{"formula": "Cu", "sg": "Fm-3m", "case": "cleavage through a sheet of P on Cu sites in the (100) plane, 3.92 P per nm² or 1 per 4 primitive cells of the plane, neutral cell, cut between atomic planes 1.79 Å apart", "xc": "RPBE on rescaled r2SCAN geometries", "remark": "the same calculation in r2SCAN missed its lab check", "change in relaxed work of separation per P atom (bulk-to-surface segregation energy, negative if embrittling) [eV]": -0.67, "relative shift of the relaxed separation work from the pure-crystal value [%]": -15.9}